| Compound | Symmetry | Functional | Remark | Formation energy per atom [eV per atom] |
|---|---|---|---|---|
| Sc3Ag2Hg | P4/mmm, No. 123 | PET-OMat-S (machine-learned potential) | - | -0.34 |
| Ca3MgZn2N2P2 | Pm, No. 6 | r2SCAN+D4 | doubtful: it includes the strain energy of another functional's geometry | -0.93 |
| Nb4ZrB6 | Cmmm, No. 65 | MS0 | doubtful: it includes the strain energy of another functional's geometry | -0.79 |
| Zr3ReAl3Si2 | P-62m, No. 189 | rMS-RPBEl | - | -0.58 |
| SnGe4C7 | P3m1 | PBEsol | - | 0.74 |
| Pb3HgSSe3 | Cm, No. 8 | SG4 | - | -0.39 |
| Ba2Li6In | P-3m1, No. 164 | WC | - | -0.10 |
| Ge2ZrTiO6 | Pm, No. 6 | HSE06 | - | -2.43 |
| Co5Ni2 | C2/m | r²SCAN | doubtful: it includes the strain energy of another functional's geometry | -0.01 |
| Ba2CoAgN2 | Pmmm, No. 47 | HSE06 | - | -0.33 |
| Cr5Co | Cmmm, No. 65 | r²SCAN | not the ground state; doubtful: it includes the strain energy of another functional's geometry | 0.28 |
| beta-Fe2PO5 | I41/amd, No. 141 | WC | not the ground state; doubtful: it includes the strain energy of another functional's geometry | -1.66 |